Within r²SCAN, SrGa2H2 (strontium gallium hydride) in P-3m1, No. 164 is found to have a Drude plasma energy ħΩ_p of 1.23 eV, a root-mean-square Fermi velocity of 5.10 ×10⁵ m/s, a ρ_0 × λ of 180 ×10⁻¹⁶ Ω m², a lowest plasma frequency ω_p of 1.04 eV, a maximum Drude plasma frequency of 1.31 eV and a best-axis ρλ of 169 ×10⁻¹⁶ Ω m².

Ca(PF6)2 in P-4m2 was studied in r²SCAN+rVV10, where its heat of formation equals -3.12 eV per atom.

Within r²SCAN+rVV10, AgBiP2S6 in P-1 is found to have a silver electric field gradient (V_zz) of -6.66 ×10²¹ V/m², an Ag-site field-gradient asymmetry parameter of 0.58, a bismuth electric field gradient (V_zz) of -12.1 ×10²¹ V/m², a Bi-site field-gradient asymmetry parameter of 0.09, a modulus of the bismuth nuclear quadrupole coupling e²Qq/h of 124 MHz and a frequency of the uppermost Bi NQR line of 20.6 MHz.

Within r²SCAN, Fe3AuO (iron gold oxide) in Cmcm, No. 63 is found to have a site-projected magnetic moment of Au of 0.07 Bohr magnetons and a site-projected magnetic moment of O of 0.23 Bohr magnetons.